{"formula": "reaction Ru(PhEt)(chd)* → Ru(cyclo[CH2CHCHCHCHCH])(PhEt)* + H* on Ru(0001) precovered with 0.6 PhEt per nm²", "case": "1.59 nm² cell, PhEt: ethylbenzene, chd: 1,3-cyclohexadiene", "xc": "RPBE//rev-vdW-DF2", "remark": "any barrier to entering the layer is left out", "energy of the transition state relative to the gas-phase reactant [eV]": 1.34}
{"formula": "SiH3N(C(CH3)(NCH3))(CH3)* → SiH2N(C(CH3)(NCH3))(CH3)* + H* on the Rh(111) surface", "xc": "RPBE//rev-vdW-DF2", "remark": "it probably has a faster way to split; only an estimate, as no saddle converged; a reactant or product has no intact minimum", "energy of the transition state relative to the gas-phase reactant [eV]": 0.30}
{"formula": "the reaction AlF2I* → AlFI* + F* on Al/Co-terminated CoAl(110)", "xc": "RPBE//rev-vdW-DF2", "energy of the transition state relative to the gas-phase reactant [eV]": -0.47}
{"formula": "the reaction HF* → F* + H* on Ir(211) precovered with 14.6 F per nm²", "case": "1.09 nm² cell", "xc": "RPBE//rev-vdW-DF2", "remark": "the layer has a lower arrangement that the search missed; the layer rearranges into a higher form than its reference, and a lower one may exist; only an estimate, as no saddle converged", "energy of the transition state relative to the gas-phase reactant [eV]": 2.09, "energy of the transition state less that on the clean surface, both relative to the gas [eV]": 1.74}
{"formula": "loss of one O atom from adsorbed HCOOH to the Mo(110) surface, leaving CHOH* and O*, at a fluorine precoverage of 7.1 atoms per nm²", "case": "A = 1.12 nm²", "xc": "rev-vdW-DF2", "remark": "this method missed its lab check on clean surfaces' barriers; the barrier may be too high, as the path starts above the reactants' lowest state; the layer rearranges into a higher form than its reference, and a lower one may exist; any barrier to entering the layer is left out", "energy of the transition state relative to the gas-phase reactant [eV]": -0.91}
{"formula": "elementary step Ni(CO)4* → Ni(CO)3* + CO* on the Al/Ni termination of NiAl(110) in the presence of 22.4 preadsorbed Ni atoms/nm²", "case": "A = 0.94 nm²", "xc": "r2SCAN+rVV10//rev-vdW-DF2", "remark": "the same calculation in rev-vdW-DF2 missed its lab check on clean surfaces' barriers; may include the slab's own magnetism", "energy of the transition state relative to the gas-phase reactant [eV]": -2.96}
{"formula": "reaction RuCp2* → Ru(cyclo[CCHCHCHCH])(Cp)* + H* on Al-terminated RuAl(100) precovered with 22.3 Ru per nm²", "case": "A = 1.61 nm²", "xc": "optB88-vdW//rev-vdW-DF2", "remark": "the same calculation in rev-vdW-DF2 missed its lab check on clean surfaces' barriers; the barrier may be far too high, as the path may not begin at the reactant's lowest pose; the program warned about an electronic state; the search may have missed a lower arrangement of the layer", "energy of the transition state relative to the gas-phase reactant [eV]": -4.25}
{"formula": "W(CO)6* dissociation into W(CO)5* and CO* on W(110)", "xc": "RPBE//rev-vdW-DF2", "remark": "the path may rise further; only an estimate, as no saddle converged", "energy of the transition state relative to the gas-phase reactant [eV]": 1.35}
{"formula": "SiF4* → SiF3* + F* on Si-terminated tetragonal MoSi2(112) with 14.5 F/nm² preadsorbed", "case": "A = 1.24 nm²", "xc": "optB88-vdW//rev-vdW-DF2", "remark": "the same calculation in rev-vdW-DF2 missed its lab check on clean surfaces' barriers; the layer has a lower arrangement that the search missed; the surface itself rearranges; counts from the reactant's rearranged layer; the top may be too high, as its layer is in a higher form than the reactant's; may include a further rebuilding of the surface; only an estimate, as no saddle converged", "energy of the transition state relative to the gas-phase reactant [eV]": 2.88, "energy of the transition state less that on the clean surface, both relative to the gas [eV]": 2.37}
{"formula": "the reaction SiH3OC(CF3)(CHC(CF3)(O))* → SiH2OC(CF3)(CHC(CF3)(O))* + H* on Cu(111)", "xc": "RPBE//rev-vdW-DF2", "remark": "it probably has a faster way to split", "energy of the transition state relative to the gas-phase reactant [eV]": 1.55}
{"formula": "elementary step SiBr4* + * → SiBr3* + Br* on C54-TiSi2(111) with Si termination", "xc": "RPBE//rev-vdW-DF2", "energy of the transition state relative to the gas-phase reactant [eV]": 0.88}
{"formula": "reaction Al(C2H5)3* → Al(C2H5)2* + C2H5* on Al-terminated θ-CuAl2(001) precovered with 2.2 dmap per nm²", "case": "1.83 nm² cell, dmap: 1-dimethylamino-2-propoxide", "xc": "RPBE//rev-vdW-DF2", "remark": "the layer rearranges into a higher form than its reference, and a lower one may exist", "energy of the transition state relative to the gas-phase reactant [eV]": 1.24}
{"formula": "the reaction AlHF2* → AlHF* + F* on Al/Ir-terminated IrAl(110)", "xc": "optB88-vdW//rev-vdW-DF2", "remark": "the same calculation in rev-vdW-DF2 missed its lab check; the saddle has no imaginary mode on a rigid slab", "energy of the transition state relative to the gas-phase reactant [eV]": -1.81}
{"formula": "the reaction SiH2I2* → SiHI2* + H* on Ni-terminated δ-Ni2Si(100) (axes b < a < c)", "xc": "optB88-vdW//rev-vdW-DF2", "remark": "the same calculation in rev-vdW-DF2 missed its lab check; it probably has a faster way to split", "energy of the transition state relative to the gas-phase reactant [eV]": -2.28}
{"formula": "AlH(CH3)2* → Al(CH3)2* + H* on Al-precovered Al/Sc-terminated Al3Sc(111) (16.4 Al/nm²)", "case": "A = 1.16 nm²", "xc": "optB88-vdW//rev-vdW-DF2", "remark": "the same calculation in rev-vdW-DF2 missed its lab check on clean surfaces' barriers; the barrier may be too high, as the path starts above the reactants' lowest state; counts from the reactant's rearranged layer", "energy of the transition state relative to the gas-phase reactant [eV]": -1.14}
{"formula": "SiH3N(CH3)2_ad → SiH2N(CH3)2_ad + H_ad on IrSi (011) (Si-terminated, axes b < a < c)", "xc": "rev-vdW-DF2", "remark": "this method missed its lab check; it probably has a faster way to split; the saddle is mainly another motion than the bond's breaking", "energy of the transition state relative to the gas-phase reactant [eV]": -1.43}
{"formula": "C2H2* dissociation to CHC* + H* on the Ti5Si3(0001) surface exposing both Si and Ti", "xc": "optB88-vdW//rev-vdW-DF2", "remark": "the same calculation in rev-vdW-DF2 missed its lab check; its magnetic state may differ from rev-vdW-DF2's; the program warned about an electronic state; the barrier may be too low, as DFT didn't follow the whole path", "energy of the transition state relative to the gas-phase reactant [eV]": -3.11}
{"formula": "dissociation of adsorbed Si3H8 into SiH3SiH2SiH2* and H* on Si-terminated CoSi2(111)", "xc": "r2SCAN+rVV10//rev-vdW-DF2", "remark": "the same calculation in rev-vdW-DF2 missed its lab check; the saddle is mainly another motion than the bond's breaking", "energy of the transition state relative to the gas-phase reactant [eV]": -0.28}
{"formula": "SiH3OC(CH3)(CHC(CH3)(O))* → acac* + SiH3* on the Si-terminated PtSi(011) surface (b < a < c)", "case": "acac: acetylacetonate", "xc": "r2SCAN+rVV10//rev-vdW-DF2", "remark": "the same calculation in rev-vdW-DF2 missed its lab check; the saddle is mainly another motion than the bond's breaking", "energy of the transition state relative to the gas-phase reactant [eV]": -1.66}